Simulation summary

crystal	symmetry	system	functional	E_surf [J m-2]
(311)-oriented Hf6Os7Al16 surface	Fm-3m	-	r²SCAN	2.11
(10-12)-oriented Pd2HfGa surface	P6_3/mmc	-	r²SCAN	1.69
(301)-oriented Fe5Pt4 surface	I4/mmm	-	r²SCAN	1.90
(0001)-oriented Hf6N surface	P-31c	-	r²SCAN	2.17
Sr3Al3N5	P-1	(-111) surface	r2SCAN+rVV10	1.35
(11-2)-oriented Bi4TeS5 surface	C2/m	-	r2SCAN+rVV10	0.33
(131)-oriented Zr3InS surface	Cmcm	-	r2SCAN+rVV10	1.66
(11-20)-oriented LiBiGe3Te5 surface	R3m	-	r²SCAN	0.35
(112)-oriented Gd2Pt surface	Pnma	-	r²SCAN	1.05
(210)-oriented Heusler ScNi2Ga surface	-	no spin	r²SCAN	1.86
In3AlO6	R-3	(11-23) surface	r²SCAN	1.37
(131)-oriented Ba2YGaTe5 surface	Cmc2_1	-	r²SCAN	0.45
Ta6W	R-3	(14-50) surface	r2SCAN+rVV10	3.00
(311)-oriented ScTi2N2 surface	C2/m	-	r²SCAN	1.63
Hf5Ge4	Pnma	(101) surface	r²SCAN	1.68
(001)-oriented calcium gallium sulfide surface	Imma	-	r²SCAN	0.06